yttrium lead niobium oxide (YPb2NbO6) (P4/mmm, tetragonal) by DFT (PBEsol) (remark: doubtful) → direction-averaged hole mass mh (harmonic mean) 0.705 m₀
ZnInAlO4 (Imma), -3% uniaxial strain along [010] by r2SCAN meta-GGA (remark: doubtful) → direction-averaged hole mass mh (harmonic mean) 1.686 m₀
AlGaAsP (Cm, monoclinic), +3% uniaxial strain along [100], other dimensions held by DFT (PBEsol) → direction-averaged hole mass mh (harmonic mean) 0.216 m₀, elastic strain energy 8.501 meV atom⁻¹, stress along the uniaxial loading direction (positive for tension) 4.139 GPa
silver tantalum niobium oxide (Ag2TaNbO6) (C2, monoclinic) by r2SCAN meta-GGA (remark: doubtful: the cells may differ in a second way, such as a distortion that only some of them made, so their differences needn't come from the stated change) → direction-averaged hole mass mh (harmonic mean) 1.345 m₀